Calculated properties

Within PET-OMat-S (machine-learned potential), ordered CdSe0.25S0.5Te0.25 (Pm, No. 6) is found to have a bulk modulus of 44 GPa.